First-principles data

| compound | case | method | remark | activation barrier for ferroelectric switching [meV per formula unit] |
|---|---|---|---|---|
| wurtzite-type AlN with zinc substituted on 8.33% and titanium on 8.33% of the cation sites | (0001) film, +2% biaxial strain, Al₄₀Zn₄Ti₄N₄₈ SQS cell, homogeneous polarization switching via the h-BN-like structure | HSE06 on r²SCAN+rVV10 geometries | not checked against measurements | 222.1 |